* Cs2Pr2NpSe6 (C2/m, monoclinic): r2SCAN+rVV10 sizes of spin moments without 4f moments (with spin-orbit coupling, Np) 2.88 μB